Simulation summary

C12H22Au2Cl6F4P2 [C2/m]; r²SCAN+rVV10; H 1s PDOS per atom integrated over occupied states 0.8; occupied H 1s band centre relative to the VBM -5.12 eV; Cl 3p PDOS per atom integrated over occupied states 5.3; occupied Cl 3p band centre relative to the VBM -1.86 eV; F 2p PDOS per atom integrated over occupied states 5.3; occupied F 2p band centre relative to the VBM -5.75 eV
Li2BaP2O7 [C2/c]; r²SCAN; Ba 5p PDOS per atom integrated over occupied states 5.9; occupied Ba 5p band centre relative to the VBM -10.14 eV; P 3p PDOS per atom integrated over occupied states 1.1; occupied P 3p band centre relative to the VBM -4.84 eV; O 2p PDOS per atom integrated over occupied states 5.1; occupied O 2p band centre relative to the VBM -2.51 eV
Ca6Au3N [P21/c]; r²SCAN; Au 5d PDOS per atom integrated over occupied states 9.9; DOS-weighted average of E − E_F over occupied Au 5d states -4.71 eV; N 2p PDOS per atom integrated over occupied states 4.9; DOS-weighted average of E − E_F over occupied N 2p states -2.47 eV
Cs2SrHg2I6 [C2/m]; r²SCAN+rVV10; Cs 5p PDOS per atom integrated over occupied states 6.0; occupied Cs 5p band centre relative to the VBM -8.04 eV; Hg 5d PDOS per atom integrated over occupied states 10; occupied Hg 5d band centre relative to the VBM -6.25 eV; I 5p PDOS per atom integrated over occupied states 5.7; occupied I 5p band centre relative to the VBM -1.68 eV
BaVO(H2PO4)(PO4)·H2O [P21/c]; r²SCAN+U; Ba 5p PDOS per atom integrated over occupied states 6.0; occupied Ba 5p band centre relative to the VBM -11.61 eV; V 3d PDOS per atom integrated over occupied states 3.0; occupied V 3d band centre relative to the VBM -3.34 eV; H 1s PDOS per atom integrated over occupied states 0.4; occupied H 1s band centre relative to the VBM -8.44 eV
Sc6Sn2O [P-3m1]; r²SCAN; O 2p PDOS per atom integrated over occupied states 5.0; DOS-weighted average of E − E_F over occupied O 2p states -6.77 eV
RuRh5Ga6 [Immm]; r²SCAN; Ga 4p PDOS per atom integrated over occupied states 2.0; DOS-weighted average of E − E_F over occupied Ga 4p states -4.78 eV
ordered CaSe0.25S0.75 [P2/c]; r²SCAN; Se 4p PDOS per atom integrated over occupied states 5.4; occupied Se 4p band centre relative to the VBM -1.28 eV; S 3p PDOS per atom integrated over occupied states 5.4; occupied S 3p band centre relative to the VBM -1.57 eV
La2Au3Sn [Pmm2]; r²SCAN; Sn 5s PDOS per atom integrated over occupied states 1.4; DOS-weighted average of E − E_F over occupied Sn 5s states -7.61 eV; Sn 5p PDOS per atom integrated over occupied states 2.9; DOS-weighted average of E − E_F over occupied Sn 5p states -2.54 eV
Sr12Ag5In [Immm]; r²SCAN; Ag 4d PDOS per atom integrated over occupied states 9.9; DOS-weighted average of E − E_F over occupied Ag 4d states -4.99 eV; In 5s PDOS per atom integrated over occupied states 1.7; DOS-weighted average of E − E_F over occupied In 5s states -4.83 eV; In 5p PDOS per atom integrated over occupied states 3.8; DOS-weighted average of E − E_F over occupied In 5p states -0.81 eV
InCm2SbO7 [Imma]; r²SCAN; Cm 5f orbital occupancy per atom 7.1; ε_5f − E_VBM (Cm, occupied states) -1.26 eV; Sb 5s PDOS per atom integrated over occupied states 0.7; occupied Sb 5s band centre relative to the VBM -8.70 eV; Sb 5p PDOS per atom integrated over occupied states 1.1; occupied Sb 5p band centre relative to the VBM -5.41 eV
TiFeGa5 [P4/mmm]; r²SCAN; Ti 3d PDOS per atom integrated over occupied states 3.0; DOS-weighted average of E − E_F over occupied Ti 3d states -2.19 eV; Fe 3d PDOS per atom integrated over occupied states 7.0; DOS-weighted average of E − E_F over occupied Fe 3d states -2.37 eV; Ga 4s PDOS per atom integrated over occupied states 1.1; DOS-weighted average of E − E_F over occupied Ga 4s states -7.14 eV
YMnCrO6 [P-31c]; r²SCAN+U; Y 4d PDOS per atom integrated over occupied states 1.0; occupied Y 4d band centre relative to the VBM -3.57 eV; Mn 3d PDOS per atom integrated over occupied states 4.8; occupied Mn 3d band centre relative to the VBM -4.22 eV; Cr 3d PDOS per atom integrated over occupied states 3.8; occupied Cr 3d band centre relative to the VBM -3.96 eV
KGaHfCl6 [P-31c]; r²SCAN+rVV10; Cl 3p PDOS per atom integrated over occupied states 5.4; occupied Cl 3p band centre relative to the VBM -2.38 eV
MnAg2Au [I-4m2]; r²SCAN; Mn 3d PDOS per atom integrated over occupied states 5.4; DOS-weighted average of E − E_F over occupied Mn 3d states -3.69 eV; Ag 4d PDOS per atom integrated over occupied states 9.8; DOS-weighted average of E − E_F over occupied Ag 4d states -5.03 eV; Au 5d PDOS per atom integrated over occupied states 9.7; DOS-weighted average of E − E_F over occupied Au 5d states -4.78 eV
Tl4HfS4 [P-1]; r²SCAN+rVV10; Tl 6s PDOS per atom integrated over occupied states 1.8; occupied Tl 6s band centre relative to the VBM -4.18 eV; Tl 6p PDOS per atom integrated over occupied states 1.1; Hf 5d PDOS per atom integrated over occupied states 2.5; S 3p PDOS per atom integrated over occupied states 4.6; occupied S 3p band centre relative to the VBM -2.14 eV